At the r2SCAN+D3(BJ)-ATM+SOC level, a (100) slab of tetragonal LaSc2Al2 intermetallic in P4/mbm, #127 (4.3 Å film) shows a work function Φ of 3.82 eV. At the r2SCAN+D3(BJ) level, a neutral Na vacancy (site 1 of 2) in KNa2YCl6 in R3 (30-atom cell, from the pure elements) shows a formation energy E_f of 5.56 eV. According to r2SCAN+D3(BJ)+SOC, Y substituting for Sr in Sr4SbAs in P4/mmm (1 in 16) (remark: doubtful: the average over energy may be far from the value at the Fermi level itself, and can even change the other way) has an electronic density of states near the Fermi level (within about 0.4 eV) of 0.488 states/eV per atom. According to SCAN+rVV10, substitutional Sb on the Sn site (Sb_Sn) in monoclinic Pb4SnS4Se in C2, #5 (1 in 5) has a computed highest occupied to lowest unoccupied eigenvalue gap of 0.000 eV.